According to transition-state theory on optB88-vdW//r2SCAN+rVV10 (no better than guessing on published processes), the initial uptake of MoO2Cl2 after the inhibitor 3-hexyne (100 Pa; a full layer wherever it stays) on clean C54-TiSi₂(001) relative to a-HfO₂ with a surface coverage of 6.7 OH nm⁻² (precursor partial pressure 10 Pa) (remark: r2SCAN+rVV10 missed its lab check on sticking probabilities; first steps on ideal surfaces, not a film's selectivity; one patch of a glass that a learned potential made; the slab has a lower form; this approach missed its lab check on selectivity; uptake on TiSi2(001) may be too high) has a log₁₀(r(TiSi₂(001))/r(HfO₂)), T = 250 °C of 0.0 and a log₁₀(r(TiSi₂(001))/r(HfO₂)), T = 400 °C of 0.0.